Computed values

We ran r2SCAN on O substituting for N (site 10 of 16) in Si5Ge7N16 [P1] (1 in 16) (remark: doubtful: it includes the strain energy of another functional's geometry) and found that its substitution energy E_sub is -0.12 eV.